According to LAK on r2SCAN geometries, a Zn atom (bonded to 4 O; 3.02 Å from the defect) at interstitial H (charge +1; as a hydroxyl; nearest metals In at 2.6 Å, In at 2.6 Å, Zn at 2.8 Å, In at 2.8 Å and Zn at 3.0 Å) in amorphous InGaZnO4 with a low mass density of 4.75 g cm⁻³ (remark: such values missed their lab check; a learned potential made the glass) has a ⁶⁷Zn NQCC (C_Q) of -36.5 MHz.